ordered In0.5Ga0.375Al0.125N (P-4, No. 81); MACE-MPA-0 (machine-learned potential); lowest optical phonon at the zone centre (negative if imaginary) 95.32 cm⁻¹